Simulation summary

Within CHGNet 0.3.0 (machine-learned potential), Pt7V (No. 225) is found to have a volume of 15.3 Å³/atom.
Within DFT-LDA, TiSb3P (No. 6) (+3% [010] uniaxial strain) is found to have a volume of 23.0 Å³/atom.
Within MACE-MPA-0 (machine-learned potential), Ti2Si5C7 (No. 160) is found to have a volume of 11.3 Å³/atom.
Within PET-OMat-S (machine-learned potential), SmNaSe2 (No. 166) is found to have a volume of 27.2 Å³/atom.